First-principles data

a-InGaZnO (In:Ga:Zn = 3:1:1), O atom (bonded to 3 In and 1 Zn; 2.81 Å from the defect) at an O vacancy holding two H (charge 0; as two H on metals; the missing O was bonded to 2 In and 2 Zn; nearest metals Zn at 1.9 Å, In at 2.2 Å, Zn at 2.5 Å, In at 2.5 Å and Zn at 3.0 Å) by DFT-r2SCAN (remark: such values missed their lab check; a learned potential made the glass) => quadrupole coupling C_Q of ¹⁷O 3.11 MHz, field-gradient asymmetry η 0.46
amorphous In-Ga-Zn oxide (In:Ga:Zn = 3:1:2), O atom (bonded to 1 In, 1 Ga and 1 Zn; 2.72 Å from the defect) at interstitial H (charge -1; as H on metal; nearest metals Zn at 1.6 Å, Zn at 1.7 Å, Ga at 3.1 Å, In at 3.3 Å and In at 3.3 Å) by LAK on r²SCAN geometries (remark: such values missed their lab check; a learned potential made the glass; usually not the lowest form at this charge) => quadrupole coupling C_Q of ¹⁷O -4.37 MHz
a-InGaZnO (In:Ga:Zn = 2:2:1), O atom (bonded to 2 Ga and 1 Zn at 1.84 to 1.95 Å), non-defective cell, melt-quench realization 7 by HSE06 on r²SCAN geometries (remark: such values missed their lab check; a learned potential made the glass) => quadrupole coupling C_Q of ¹⁷O 6.18 MHz
low-density a-InGaZnO4 (ρ = 5.24 g/cm³), O atom (bonded to 3 Ga at 1.84 to 1.93 Å), non-defective cell, melt-quench realization 3 by HSE06 on r²SCAN geometries (remark: such values missed their lab check; a learned potential made the glass) => quadrupole coupling C_Q of ¹⁷O 6.05 MHz
amorphous gallium zinc oxide with an atomic Ga:Zn ratio of 1:1, O atom (bonded to 1 Ga and 3 Zn; 3.50 Å from the defect) at an O vacancy (charge +2; the missing O was bonded to 1 Ga and 3 Zn; nearest metals Zn at 2.0 Å, Zn at 2.3 Å, Zn at 2.5 Å, Ga at 3.2 Å and Ga at 3.2 Å) by LAK on r²SCAN geometries (remark: such values missed their lab check; a learned potential made the glass; includes a lasting rearrangement of the glass; the sign means little, as η is near 1) => quadrupole coupling C_Q of ¹⁷O -1.11 MHz
a-InGaZnO (In:Ga:Zn = 1:2:1), O atom (bonded to 2 In and 2 Ga; 2.73 Å from the defect) at interstitial H (charge -1; as H on metal; nearest metals Ga at 1.5 Å, Ga at 2.7 Å, In at 2.8 Å, Ga at 3.0 Å and Ga at 3.0 Å) by DFT-r2SCAN (remark: such values missed their lab check; a learned potential made the glass; usually not the lowest form at this charge; includes a lasting rearrangement of the glass) => quadrupole coupling C_Q of ¹⁷O 2.09 MHz, field-gradient asymmetry η 0.71
a-InGaZnO (In:Ga:Zn = 1:1:4), O atom (neighbours Ga at 1.84 Å (which has 3 O), Ga at 1.89 Å (4 O), In at 2.14 Å (2 O); 3.08 Å from the defect) at an O vacancy holding one H (charge -1; as H on metal; the missing O was bonded to 1 Ga and 2 Zn; nearest metals Ga at 1.9 Å, Zn at 2.0 Å, Zn at 2.5 Å, Zn at 3.5 Å and Zn at 3.6 Å) by LAK on r²SCAN geometries (remark: such values missed their lab check; a learned potential made the glass; metals trap two of the electrons, and in HSE06 such forms are almost never as stable as charge +1; includes a lasting rearrangement of the glass) => quadrupole coupling C_Q of ¹⁷O 4.05 MHz, field-gradient asymmetry η 0.75
amorphous indium zinc oxide with an atomic In:Zn ratio of 1:1, O atom (bonded to 4 Zn; 2.98 Å from the defect) at an O vacancy (charge +2; the missing O was bonded to 2 In and 2 Zn; nearest metals Zn at 2.3 Å, In at 2.5 Å, In at 2.7 Å, Zn at 3.1 Å and Zn at 3.2 Å) by LAK on r²SCAN geometries (remark: such values missed their lab check; a learned potential made the glass) => quadrupole coupling C_Q of ¹⁷O -1.85 MHz
amorphous indium zinc oxide with an atomic In:Zn ratio of 2:1, O atom (bonded to 2 In and 2 Zn at 1.94 to 2.14 Å), non-defective cell, melt-quench realization 1 by r²SCAN with semicore states (remark: such values missed their lab check; a learned potential made the glass; the sign means little, as η is near 1) => quadrupole coupling C_Q of ¹⁷O 2.32 MHz
a-InGaZnO (In:Ga:Zn = 4:1:1), O atom (bonded to 2 In and 1 Ga; 2.40 Å from the defect) at an O vacancy holding two H (charge +2; as one H on metal and a hydroxyl; the missing O was bonded to 2 In, 1 Ga and 1 Zn; nearest metals In at 1.6 Å, Ga at 2.4 Å, In at 2.5 Å, Zn at 2.8 Å and In at 3.7 Å) by HSE06 on r²SCAN geometries (remark: such values missed their lab check; a learned potential made the glass) => quadrupole coupling C_Q of ¹⁷O 6.39 MHz
a-InGaZnO (In:Ga:Zn = 1:1:2), O atom (bonded to 3 In and 1 Zn; 3.98 Å from the defect) at interstitial H (charge +1; as a hydroxyl; nearest metals Zn at 2.5 Å, Zn at 2.6 Å, In at 2.8 Å, Zn at 2.8 Å and Zn at 2.9 Å) by HSE06 on r²SCAN geometries (remark: such values missed their lab check; a learned potential made the glass) => quadrupole coupling C_Q of ¹⁷O -2.63 MHz
amorphous indium gallium oxide with an atomic In:Ga ratio of 1:1, O atom (bonded to 1 In and 2 Ga; 2.75 Å from the defect) at an O vacancy holding one H (charge +1; as H on metal; the missing O was bonded to 3 In and 1 Ga; nearest metals Ga at 1.8 Å, In at 2.3 Å, In at 2.4 Å, Ga at 3.2 Å and In at 3.3 Å) by HSE06 on r²SCAN geometries (remark: such values missed their lab check; a learned potential made the glass) => quadrupole coupling C_Q of ¹⁷O 5.68 MHz
a-InGaZnO (In:Ga:Zn = 2:1:1), O atom (bonded to 2 In and 1 Ga; 2.81 Å from the defect) at an O vacancy holding two H (charge +2; as one H on metal and a hydroxyl; the missing O was bonded to 3 In and 1 Zn; nearest metals Zn at 1.8 Å, In at 2.1 Å, In at 2.4 Å, In at 2.4 Å and Ga at 3.8 Å) by HSE06 on r²SCAN geometries (remark: such values missed their lab check; a learned potential made the glass) => quadrupole coupling C_Q of ¹⁷O 5.76 MHz
a-InGaZnO (In:Ga:Zn = 4:2:3), O atom (bonded to 1 In and 2 Ga; 2.86 Å from the defect) at an O vacancy holding one H (charge +1; as H on metal; the missing O was bonded to 1 In, 1 Ga and 2 Zn; nearest metals Zn at 1.9 Å, Zn at 2.0 Å, Ga at 2.9 Å, Ga at 3.0 Å and In at 3.7 Å) by DFT-r2SCAN (remark: such values missed their lab check; a learned potential made the glass; includes a lasting rearrangement of the glass) => quadrupole coupling C_Q of ¹⁷O 4.79 MHz, field-gradient asymmetry η 0.77
amorphous gallium zinc oxide with an atomic Ga:Zn ratio of 2:1, O atom (bonded to 2 Ga and 1 Zn; 3.13 Å from the defect) at an O vacancy (charge +2; the missing O was bonded to 3 Ga; nearest metals Ga at 2.0 Å, Ga at 2.2 Å, Ga at 2.4 Å, Zn at 3.1 Å and Ga at 3.1 Å) by HSE06 on r²SCAN geometries (remark: such values missed their lab check; a learned potential made the glass) => quadrupole coupling C_Q of ¹⁷O 4.83 MHz
a-InGaZnO (In:Ga:Zn = 2:3:1), O atom (bonded to 3 In and 1 Zn at 2.08 to 2.19 Å), non-defective cell, melt-quench realization 1 by r²SCAN with semicore states (remark: such values missed their lab check; a learned potential made the glass) => quadrupole coupling C_Q of ¹⁷O 3.15 MHz
amorphous indium gallium oxide with an atomic In:Ga ratio of 3:1, O atom (bonded to 2 In and 1 Ga; 3.44 Å from the defect) at an O vacancy (charge +2; the missing O was bonded to 4 In; nearest metals In at 2.0 Å, In at 2.2 Å, In at 2.3 Å, In at 3.0 Å and Ga at 3.2 Å) by DFT-r2SCAN (remark: such values missed their lab check; a learned potential made the glass) => quadrupole coupling C_Q of ¹⁷O -4.02 MHz, field-gradient asymmetry η 0.56
amorphous In-Ga-Zn oxide (In:Ga:Zn = 1:3:6), O atom (bonded to 1 Ga and 3 Zn; to 2 Ga and 2 Zn without the defect; 3.35 Å from the defect) at interstitial H (charge +1; as a hydroxyl; nearest metals Zn at 2.4 Å, Ga at 2.4 Å, Ga at 2.5 Å, Ga at 2.5 Å and Zn at 2.6 Å) by HSE06 on r²SCAN geometries (remark: such values missed their lab check; a learned potential made the glass; includes a lasting rearrangement of the glass; the sign means little, as η is near 1) => quadrupole coupling C_Q of ¹⁷O -2.12 MHz
a-InGaZnO (In:Ga:Zn = 3:2:1), O atom (bonded to 2 In and 2 Ga; to 2 In and 1 Ga without the defect; 3.14 Å from the defect) at an O vacancy holding one H (charge -1; as H on metal; the missing O was bonded to 2 In, 1 Ga and 1 Zn; nearest metals Ga at 2.1 Å, In at 2.1 Å, Zn at 2.4 Å, In at 2.5 Å and In at 3.6 Å) by LAK on r²SCAN geometries (remark: such values missed their lab check; a learned potential made the glass; metals trap two of the electrons, and in HSE06 such forms are almost never as stable as charge +1; includes a lasting rearrangement of the glass) => quadrupole coupling C_Q of ¹⁷O 3.14 MHz
amorphous Ga2O3, O atom (bonded to 3 Ga; 3.40 Å from the defect) at an O vacancy holding one H (charge +1; as H on metal; the missing O was bonded to 3 Ga; nearest metals Ga at 1.9 Å, Ga at 2.2 Å, Ga at 2.3 Å, Ga at 3.3 Å and Ga at 3.7 Å) by HSE06 on r²SCAN geometries (remark: such values missed their lab check; a learned potential made the glass) => quadrupole coupling C_Q of ¹⁷O 4.97 MHz
amorphous gallium zinc oxide with an atomic Ga:Zn ratio of 5:1, O atom (bonded to 2 Ga and 1 Zn; 2.50 Å from the defect) at an O vacancy holding one H (charge -1; as H on metal; the missing O was bonded to 2 Ga and 1 Zn; nearest metals Ga at 1.2 Å, Ga at 1.8 Å, Zn at 2.5 Å, Ga at 3.3 Å and Ga at 3.3 Å) by DFT-r2SCAN (remark: such values missed their lab check; a learned potential made the glass; metals trap two of the electrons, and in HSE06 such forms are almost never as stable as charge +1; the sign means little, as η is near 1) => quadrupole coupling C_Q of ¹⁷O 4.89 MHz, field-gradient asymmetry η 0.99
a-InGaZnO (In:Ga:Zn = 10:1:1), O atom (bonded to 3 In and 1 Ga; 2.52 Å from the defect) at interstitial H (charge -1; as a hydroxyl; nearest metals In at 2.6 Å, Ga at 2.7 Å, In at 2.7 Å, In at 2.7 Å and In at 2.8 Å) by DFT-r2SCAN (remark: such values missed their lab check; a learned potential made the glass; it may ionize in a larger cell; metals trap two of the electrons, and in HSE06 such forms are almost never as stable as charge +1) => quadrupole coupling C_Q of ¹⁷O 2.32 MHz, field-gradient asymmetry η 0.64
glassy In2O3, O atom (bonded to 5 In; to 4 In without the defect; 3.66 Å from the defect) at interstitial H (charge +1; as a hydroxyl; nearest metals In at 2.5 Å, In at 2.6 Å, In at 2.7 Å, In at 2.7 Å and In at 2.7 Å) by DFT-r2SCAN (remark: such values missed their lab check; a learned potential made the glass) => quadrupole coupling C_Q of ¹⁷O -1.62 MHz, field-gradient asymmetry η 0.89
amorphous indium gallium oxide with an atomic In:Ga ratio of 1:5, O atom (bonded to 3 Ga at 1.84 to 1.98 Å) (the 3rd highest in coupling of 4 such), non-defective cell, melt-quench realization 1 by r²SCAN with semicore states (remark: such values missed their lab check; a learned potential made the glass) => quadrupole coupling C_Q of ¹⁷O 5.78 MHz
a-InGaZnO (In:Ga:Zn = 2:1:2), O atom (bonded to 2 In, 1 Ga and 1 Zn; 3.16 Å from the defect) at an O vacancy (charge 0; the missing O was bonded to 1 In and 3 Zn; nearest metals Zn at 1.5 Å, Zn at 1.6 Å, In at 2.0 Å, Zn at 3.1 Å and Ga at 3.6 Å) by LAK on r²SCAN geometries (remark: such values missed their lab check; a learned potential made the glass) => quadrupole coupling C_Q of ¹⁷O -1.85 MHz
amorphous In-Ga oxide (In:Ga = 1:2), O atom (bonded to 1 In and 2 Ga at 1.85 to 2.16 Å), defect-free, quenched sample 1 by HSE06 on r²SCAN geometries (remark: such values missed their lab check; a learned potential made the glass) => quadrupole coupling C_Q of ¹⁷O 6.19 MHz
amorphous In-Ga-Zn oxide (In:Ga:Zn = 1:4:1), O atom (bonded to 3 Ga at 1.83 to 1.99 Å), defect-free, quenched sample 1 by DFT-r2SCAN (remark: such values missed their lab check; a learned potential made the glass) => quadrupole coupling C_Q of ¹⁷O 5.44 MHz, field-gradient asymmetry η 0.30
a-InGaZnO (In:Ga:Zn = 5:1:3), O atom (bonded to 2 In and 1 Ga; 3.85 Å from the defect) at interstitial H (charge -1; as H on metal; nearest metals In at 1.8 Å, Ga at 2.0 Å, Ga at 2.6 Å, Zn at 2.8 Å and In at 3.4 Å) by DFT-r2SCAN (remark: such values missed their lab check; a learned potential made the glass; usually not the lowest form at this charge) => quadrupole coupling C_Q of ¹⁷O 5.41 MHz, field-gradient asymmetry η 0.33
amorphous In-Zn oxide (In:Zn = 1:3), O atom (bonded to 2 In and 2 Zn at 1.92 to 2.17 Å), defect-free, quenched sample 2 by r²SCAN with semicore states (remark: such values missed their lab check; a learned potential made the glass) => quadrupole coupling C_Q of ¹⁷O -2.07 MHz
amorphous Ga-Zn oxide (Ga:Zn = 1:2), O atom (bonded to 1 Ga and 3 Zn; 2.58 Å from the defect) at an O vacancy holding one H (charge -1; as H on metal; the missing O was bonded to 4 Zn; nearest metals Zn at 1.6 Å, Zn at 1.8 Å, Zn at 1.9 Å, Zn at 2.1 Å and Zn at 2.9 Å) by HSE06 on r²SCAN geometries (remark: such values missed their lab check; a learned potential made the glass; it may ionize in a larger cell; metals trap two of the electrons, and in HSE06 such forms are almost never as stable as charge +1) => quadrupole coupling C_Q of ¹⁷O -3.42 MHz
amorphous In-Ga-Zn oxide (In:Ga:Zn = 5:1:6), O atom (bonded to 2 In and 2 Zn; 3.83 Å from the defect) at interstitial H (charge -1; as a hydroxyl; nearest metals Zn at 2.4 Å, Ga at 2.5 Å, Zn at 2.6 Å, In at 2.8 Å and In at 3.0 Å) by DFT-r2SCAN (remark: such values missed their lab check; a learned potential made the glass; it may ionize in a larger cell; metals trap two of the electrons, and in HSE06 such forms are almost never as stable as charge +1) => quadrupole coupling C_Q of ¹⁷O 2.08 MHz, field-gradient asymmetry η 0.25